DFT results

Q: What does r2SCAN give for zinc sulfide in No. 156 (+2% biaxial strain in the (10-10) plane)?
A: The directionally averaged hole effective mass (harmonic mean) is 0.461 m_e, the strain energy per atom is 6.435 meV atom⁻¹ and the average in-plane normal stress (+ tensile, − compressive) is 2.739 GPa.
As measured, unstrained ZnS (phase not stated) has a hole mass of 0.58 m_e.

Task: estimate the PET-OMat-S (machine-learned potential) result for Ge3Si4C3 in No. 160.
Answer: cell volume per atom 15 Å³/atom

Task: estimate the N12 result for Bi2ZnK2Rb2 in No. 166.
Answer: second-order elastic constant C13 3.37 GPa, second-order elastic constant C33 27.33 GPa, second-order elastic constant C44 2.60 GPa, Hill-averaged Poisson ratio 0.290, polycrystalline longitudinal sound velocity 2.113 km s⁻¹ and transverse sound velocity vt of the polycrystalline aggregate 1.148 km s⁻¹

Task: estimate the PBEsol result for LiC2S2 in No. 12.
Answer: calculated minimum vertical band gap 1.207 eV

Task: estimate the r2SCAN result for ZnSc6S2 in No. 190.
Answer: calculated electronic band gap 0.0 eV

Task: estimate the r2SCAN result for PbSrSe2 in No. 123.
Answer: cell volume per atom 30 Å³/atom

Task: estimate the EAM (force field) result for Ni5PdFe2 in No. 55 (-0.5% biaxial strain in the (001) plane).
Answer: strain energy per atom 0.237 meV atom⁻¹ and average in-plane normal stress (+ tensile, − compressive) -0.672 GPa

Task: estimate the r2SCAN result for HgZnPb2Te4 in No. 10.
Answer: D(E) averaged from about 0.2 eV below to about 0.2 eV above EF 0.227 states/eV per atom

Task: estimate the PBEsol+DMFT result for GaCoMn4 in No. 12.
Answer: largest long-lived d-shell local moment in the paramagnetic state 1.701 μ_B, largest instantaneous d-electron local moment 2.555 μ_B and quasi-particle mass in units of the bare band mass 2.982

Q: What does PBEsol give for Sr2AgLiTe2F2 in No. 115?
A: The cell volume per atom is 22 Å³/atom.

Task: estimate the HSE06 result for CuSbSe in No. 31 (remark: doubtful: it includes the strain energy of another functional's geometry).
Answer: formation enthalpy -0.1 eV atom⁻¹

Q: What does mTASK give for LaAlSiO in P63mc?
A: The directionally averaged hole effective mass (harmonic mean) is 0.654 m_e.